## HCl on AlN(0001) carrying F at a 3:4 ratio to the top Al atoms, coverage 1.00 per nm², intact
ωB97M-V//r²SCAN+rVV10 results
remark: not checked against measurements; the slab has an unscreened polarization field; at best metastable, as a reacted form is lower in r2SCAN+rVV10; a bond of the surface opens
ΔE$_{ads}$ (negative means binding): -1.02 eV

## BH$_3$/anatase-TiO$_2$(101), clean surface, coverage 0.86 per nm², intact
r²SCAN+rVV10 results
remark: not checked against measurements; counts from the monomer, though the vapour can be largely dimers
ΔE$_{ads}$ (negative means binding): -1.58 eV

## O$_2$* on Ir(111) at an EtCp precoverage of 1.9 nm⁻², 1.61 nm² cell
optB88-vdW//rev-vdW-DF2 results
remark: the same calculation in rev-vdW-DF2 missed its lab check on clean surfaces
binding energy to the surface (negative if bound): -1.72 eV

## (2,4-dimethylpentadienyl)(ethylcyclopentadienyl)ruthenium adsorbed on amorphous SiO2 with 4.1 Si-CH3 per nm², coverage 0.69 per nm², intact
ωB97M-V//r²SCAN+rVV10 results
remark: not checked against measurements; one small patch, and a learned potential made the glass
ΔE$_{ads}$ (negative means binding): -0.79 eV

## MeSO3H adsorbed on TiN(111), with a full layer of O in the places of the next N, coverage 1.08 per nm², intact
r²SCAN+rVV10 results
remark: not checked against measurements; an idealized termination; at best metastable, as a reacted form is lower in r2SCAN+rVV10; a bond of the surface opens
ΔE$_{ads}$ (negative means binding): -0.93 eV

## N$_2$O adsorbed on silicon (100)-(2×1) with one OH and one H on every dimer, the OH groups lined up on the same side of the row, coverage 0.85 per nm², intact
HSE06-D3//r²SCAN+rVV10 results
remark: not checked against measurements; at best metastable, as a reacted form is lower in r2SCAN+rVV10
ΔE$_{ads}$ (negative means binding): -0.26 eV

## RhCl(CO)$_2$ adsorbed on the Rh(111) surface
RPBE//rev-vdW-DF2 results
remark: the same calculation in rev-vdW-DF2 missed its lab check
binding energy to the surface (negative if bound): -1.92 eV
formation energy with Rh(s), CH$_4$(g), H$_2$O(g), HCl(g) and H$_2$(g) as reference species: 2.72 eV

## SiH$_4$ adsorbed on Si-precovered Ru(0001) with 11.8 Si atoms per nm², 1.02 nm² cell
rev-vdW-DF2 results
remark: this method missed its lab check on clean surfaces; an adsorbed state may be short-lived; the layer has a lower arrangement that the search missed
binding energy to the surface (negative if bound): -0.24 eV

## GeCl$_4$ on an amorphous HfO$_2$ film surface with [OH] = 6.7 nm⁻², coverage 0.84 per nm², intact
rev-vdW-DF2//r²SCAN+rVV10 results
remark: not checked against measurements; one small patch, and a learned potential made the glass; at best metastable, as a reacted form is lower in r2SCAN+rVV10
ΔE$_{ads}$ (negative means binding): -1.00 eV

## AlHMe2 adsorbed on amorphous Al2O3 with 7.2 OH per nm², coverage 0.90 per nm², intact
r²SCAN+rVV10 results
remark: not checked against measurements; one small patch, and a learned potential made the glass; counts from the monomer, though the vapour can be largely dimers; the surface is metastable, as it has a lower form; a bond of the surface opens
ΔE$_{ads}$ (negative means binding): -2.14 eV

## SiH3N(C(CH3)(NCH(CH3)2))(CH(CH3)2) adsorbed on Ni-terminated δ-Ni2Si(100) (axes b < a < c)
RPBE//rev-vdW-DF2 results
remark: the same calculation in rev-vdW-DF2 missed its lab check
binding energy to the surface (negative if bound): -0.69 eV
formation energy referenced to gas-phase CH$_4$, NH$_3$, SiH$_4$ and H$_2$: 7.62 eV

## AlCl3 on Cl-terminated Si0.5Ge0.5(100)-(2×1), with one Cl per dimer atom, undissociated, 0.82 molecules/nm²
RPA@PBEsol//r²SCAN+rVV10 results
remark: not checked against measurements; one random arrangement of the alloy; counts from the monomer, though the vapour can be largely dimers
ΔE$_{ads}$ (negative means binding): -0.48 eV

## cyclo[C(CH2CH3)(SiI3)CHCHCHCH] adsorbed on Ru/Si-terminated CsCl-type RuSi(110)
RPBE//rev-vdW-DF2 results
remark: the same calculation in rev-vdW-DF2 missed its lab check
binding energy to the surface (negative if bound): 0.12 eV
formation energy referenced to gas-phase CH$_4$, SiH$_4$, HI and H$_2$: 6.69 eV

## atomic bromine on the bare RuAl(110) surface, coverage 1.00 per nm²
r²SCAN+rVV10 in VASP results
remark: this method missed its lab check
ΔE$_{ads}$ (negative means binding): -3.52 eV
adsorption energy with respect to 1/2 Br$_2$(g): -2.37 eV

## CH3CH2SH on clean Co(0001), coverage 1.19 per nm², intact
r²SCAN+rVV10 results
remark: this method missed its lab check; at best metastable, as a reacted form is lower in r2SCAN+rVV10
ΔE$_{ads}$ (negative means binding): -1.44 eV

## EtSH adsorbed on 4H-SiC(0001), with one OH on each top Si atom, coverage 1.02 per nm², intact
HSE06-D3//r²SCAN+rVV10 results
remark: not checked against measurements; an idealized termination
ΔE$_{ads}$ (negative means binding): -0.40 eV

## CO adsorbed on the silicon-terminated (112) face of tetragonal MoSi$_2$ already covered with 7.3 oxygen atoms per square nanometer, 1.24 nm² cell
optB88-vdW//rev-vdW-DF2 results
remark: the same calculation in rev-vdW-DF2 missed its lab check on clean surfaces; the surface itself rearranges; the layer rearranges into a lower form than its reference; the layer has a lower arrangement that the search missed; may include a further rebuilding of the surface
binding energy to the surface (negative if bound): -0.91 eV
change in adsorption energy relative to the clean surface (positive = weaker binding): -0.18 eV

## SiH$_3$Br on Si-terminated Mo$_3$Si(110)
RPBE//rev-vdW-DF2 results
remark: the same calculation in rev-vdW-DF2 missed its lab check; some starts fell apart, so it may be short-lived
binding energy to the surface (negative if bound): -0.92 eV
formation energy (gas-phase references: SiH$_4$, HBr, H$_2$): -1.60 eV

## aniline/Cu(100) adsorption system with a clean substrate surface, coverage 0.99 per nm², intact
rev-vdW-DF2 results
remark: the same calculation in r2SCAN+rVV10 missed its lab check
ΔE$_{ads}$ (negative means binding): -1.03 eV

## Si(OEt)4 adsorbed on β-Si3N4(0001) with 6.0 OH and 6.0 NH per nm², coverage 0.67 per nm², intact
r²SCAN+rVV10 results
remark: not checked against measurements; the surface is metastable, as it has a lower form
ΔE$_{ads}$ (negative means binding): -1.17 eV

## AlMe3 adsorbed on Ge(111), with one H on each top Ge atom, coverage 0.80 per nm², intact
RPBE-D3//r²SCAN+rVV10 results
remark: not checked against measurements; counts from the monomer, though the vapour can be largely dimers
ΔE$_{ads}$ (negative means binding): -0.45 eV

## benzene adsorbed on amorphous Si2N2O with 1.7 NH2, 3.4 OH and 3.4 NH per nm², coverage 0.85 per nm², intact
rev-vdW-DF2//r²SCAN+rVV10 results
remark: not checked against measurements; one small patch, and a learned potential made the glass; the surface is metastable, as it has a lower form
ΔE$_{ads}$ (negative means binding): -0.44 eV

## NH$_3$ on hydroxylated monoclinic ZrO$_2$($\bar{1}$11) with 4.5 bridging OH per nm², coverage 0.75 per nm², intact
ωB97M-V//r²SCAN+rVV10 results
remark: not checked against measurements; a bond of the surface opens
ΔE$_{ads}$ (negative means binding): -1.26 eV

## SiHCl$_3$ adsorbate on the clean (110) surface of tungsten, coverage 0.88 per nm², intact
r²SCAN+rVV10 results
remark: this method missed its lab check; at best metastable, as a reacted form is lower in r2SCAN+rVV10
ΔE$_{ads}$ (negative means binding): -0.70 eV